At the DFT-LDA level, a neutral Al vacancy (site 3 of 9) in InAl<sub>9</sub>Sb<sub>10</sub> (P1) (40-atom supercell, elemental reference states) (remark: doubtful: it includes the strain energy of another functional's geometry) shows a defect formation enthalpy ΔH<sub>f</sub> of 2.8 eV. According to PET-OMat-S (machine-learned potential), a neutral Sc vacancy in Sc2Ru3In (Cmmm) (24-atom cell, from the pure elements) has a defect formation enthalpy ΔH<sub>f</sub> of 3.8 eV. At the DFT-LDA level, a neutral C interstitial in AuAl7 (Fm-3m) (64-atom cell, Au-rich) (remark: doubtful: it includes the strain energy of another functional's geometry) shows a defect formation enthalpy ΔH<sub>f</sub> of 1.1 eV. At the r2SCAN+SOC level, a neutral W vacancy in Nb<sub>3</sub>W (R-3m) (supercell of 32 atoms, under niobium-rich conditions) (remark: doubtful: it includes the strain energy of another functional's geometry) shows a defect formation enthalpy ΔH<sub>f</sub> of 3.4 eV. At the DFT (r2SCAN) level, neutral antisite Bi on the Sr sublattice in Sr<sub>2</sub>Bi<sub>2</sub>O<sub>2</sub>Te<sub>3</sub> (C2/m) (27-atom supercell, elemental reference states) shows a defect formation enthalpy ΔH<sub>f</sub> of 5.2 eV. At the DFT (PBEsol) level, the neutral Al vacancy (VAl) in huntite-type Al3NdB4O12 (40-atom supercell, referenced to the pure elements) shows a defect formation enthalpy ΔH<sub>f</sub> of 11.8 eV. At the rev-vdW-DF2 level, a neutral Zn vacancy (site 3 of 5) in MgZn<sub>5</sub>S<sub>2</sub>Se<sub>4</sub> (Cm) (24-atom supercell, elemental reference states) (remark: doubtful: it includes the strain energy of another functional's geometry) shows a defect formation enthalpy ΔH<sub>f</sub> of 3.8 eV. At the PET-OMat-S (machine-learned potential) level, neutral antisite Mg on the Li sublattice (site 1 of 2) in Li<sub>2</sub>MgRuO<sub>4</sub> (P2/m) (32-atom supercell, elemental reference states) shows a defect formation enthalpy ΔH<sub>f</sub> of -0.9 eV. At the DFT (r2SCAN) level, neutral antisite Sc on the Zr sublattice in Sc<sub>2</sub>Zr<sub>2</sub>Ag (I4/mmm) (25-atom supercell, elemental reference states) shows a defect formation enthalpy ΔH<sub>f</sub> of 0.1 eV. At the MACE-MPA-0+D3(BJ) (machine-learned potential) level, neutral antisite Te on the S sublattice (site 2 of 2) in Hf<sub>3</sub>S<sub>2</sub>Se<sub>3</sub>Te (Cm) (27-atom supercell, elemental reference states) shows a defect formation enthalpy ΔH<sub>f</sub> of 1.4 eV. At the r2SCAN+rVV10 level, a neutral Mg vacancy (site 2 of 2) in Mg<sub>2</sub>PbMnO<sub>6</sub> (R3) (40-atom supercell, elemental reference states) (remark: doubtful: it includes the strain energy of another functional's geometry) shows a defect formation enthalpy ΔH<sub>f</sub> of 8.9 eV. At the DFT (PBEsol) level, neutral antisite Al on the Zr sublattice in ZrTa<sub>2</sub>Al<sub>4</sub> (I4/mmm) (28-atom supercell, elemental reference states) shows a defect formation enthalpy ΔH<sub>f</sub> of 2.9 eV.